Computed values

| Crystal | Symmetry | Theory | Result |
|---|---|---|---|
| LiMn<sub>2</sub>NSe | #123 | r2SCAN | spin polarisation of the current along its most favourable direction 0.0 %; maximum altermagnetic splitting ΔE<sub>max</sub> 0.00 eV; mean altermagnetic band splitting 0.000 eV; energy gain of the most stable altermagnetic configuration over the lowest non-altermagnetic one -70.0 meV per magnetic atom |
| Cs<sub>3</sub>TlF<sub>6</sub> | #225 | G0W0@r2SCAN (with r2SCAN's spin-orbit coupling added) | calculated spin-orbit-corrected G0W0 minimum direct gap 7.74 eV; calculated direct QP gap minus fundamental QP gap (G_0W_0, SOC included) 0.62 eV |
| NaH<sub>5</sub>TeO<sub>6</sub> | #1 | r2SCAN+rVV10 | mean atomic volume 8.8 Å³ per atom |
| Gd<sub>3</sub>AsO<sub>3</sub> | #12 | r2SCAN | volumetric mass density 7.72 g/cm3; decomposition energy (negative if stable) 55 meV/atom; crystal binding energy relative to isolated atoms 6.45 eV atom⁻¹ |
| Ta<sub>3</sub>BN | #62 | r2SCAN+rVV10 | net magnetization 0.00 μ_B/atom |
| zinc aluminum telluride | #7 | HSE06 | calculated smallest direct band-gap energy E<sub>g</sub>,dir 2.50 eV |
| Na<sub>2</sub>CdO<sub>2</sub> | #56 | HSE06 | calculated smallest direct band-gap energy E<sub>g</sub>,dir 2.27 eV |
| VRuRhZn | #216 | r2SCAN | mean atomic volume 13.2 Å³ per atom |
| CsPaTe<sub>3</sub> | #221 | r2SCAN+rVV10 | heat of formation -1.14 eV atom⁻¹ |
| TaCo | Pm-3m | r2SCAN | maximum magnetic moment on an individual atom 1.69 μ_B; magnetisation μ<sub>0M</sub> 0.74 T; magnitude of the spin polarisation of the Fermi-level density of states 32 %; ferromagnetic stabilization energy relative to the lowest competing magnetic order 27 meV per magnetic atom |
| CsMnF<sub>5</sub> | #62 | r2SCAN+U | volumetric mass density 3.86 g/cm3; decomposition energy (negative if stable) 6 meV/atom |
| bismuth phosphate | #88 | PBE | net magnetization 0.00 μ_B/atom |
| Na2Au | I4/mcm | r2SCAN+rVV10 | volumetric mass density 5.50 g/cm3; decomposition energy (negative if stable) -8 meV/atom; crystal binding energy relative to isolated atoms 2.26 eV atom⁻¹; electronic density of states at the Fermi level N(E<sub>F</sub>) 0.29 per eV per atom |
| PbCrO<sub>3</sub> | #148 | r2SCAN+rVV10 | volumetric mass density 7.13 g/cm3; decomposition energy (negative if stable) 81 meV/atom; crystal binding energy relative to isolated atoms 4.90 eV atom⁻¹; electronic density of states at the Fermi level N(E<sub>F</sub>) 0.18 per eV per atom |
| cadmium phosphorus triselenide | #148 | r2SCAN | heat of formation -0.42 eV atom⁻¹ |
| Sc<sub>2</sub>CoSb<sub>2</sub> | #224 | r2SCAN | volumetric mass density 5.90 g/cm3; decomposition energy (negative if stable) 169 meV/atom; crystal binding energy relative to isolated atoms 4.30 eV atom⁻¹; electronic density of states at the Fermi level N(E<sub>F</sub>) 0.57 per eV per atom |